First-principles data

Co_Ni substitutional defect at the (101) twin boundary of MnP-type NiSi, GB solute coverage = 0.99 atoms nm⁻²; RPBE (remark: not checked against measurements; a lower structure may exist; the solute's site lies off the boundary plane); most-stable-site segregation energy, bulk NiSi same-site reference, negative when bound 0.07 eV